Task: estimate the r2SCAN+rVV10 result for a monoclinic CsSnCl3(001) slab (terminated by Cl over Sn).
Answer: tensile surface stress averaged over directions 0.1 N/m

Task: estimate the r²SCAN result for an Y2Mo2C3(001) slab (space group C2/m) (terminated by Mo over C).
Answer: tensile surface stress averaged over directions 0.2 N/m

Task: estimate the r²SCAN result for the (210) surface of K2InCl5·H2O (space group Pnma) (ending in H over KClO).
Answer: tensile surface stress averaged over directions 0.1 N/m

Q: What does r²SCAN give for the (0001) surface of Ca2Pd3In (space group R-3m) (ending in half a plane of In over Ca)?
A: The tensile surface stress averaged over directions is 2.1 N/m.